With r2SCAN, we obtain for lattice diffusion of H in Ru (remark: this method missed its lab check) an E(substitutional H) − E(most stable H state there) of 2.39 eV and a relative energy of interstitial H, referenced to the most stable H state there of 0.00 eV. With RPBE, we obtain for H grain boundary diffusion along the Σ9 (221)[1-10] symmetric tilt boundary in fcc Rh (remark: the same calculation in r2SCAN missed its lab check) an E(substitutional H) − E(most stable H state there) of 1.22 eV and a relative energy of interstitial H, referenced to the most stable H state there of 0.00 eV.